DFT results

We ran r2SCAN+rVV10 on a loss peak (mostly the O-H stretch of hydrogen-bonded OH bonded to Si) in the infrared difference spectrum (after less before, reacting groups only, field normal to the surface, 20 cm-1 line width) of the step O-H* + O-SiCl3* → (O)2SiCl2* + HCl (earlier: SiCl4 binds at O-H and loses Cl as HCl) on amorphous SiO2 with 4.1 OH/nm² (supercell cross-section 1.5 nm²) (remark: not checked against measurements; one small patch, and a learned potential made the glass; the product may have lower forms) and found that its integrated IR intensity of a single line as high as the loss peak, per cell is 32 km/mol.